Computed values

- TiVMoTe$_6$ (Cm): r2SCAN+SOC (remark: doubtful: it includes the strain energy of another functional's geometry) energy of mixing from V2MoTe6 and Ti2MoTe6 in the C2/m structure 5.284 meV/atom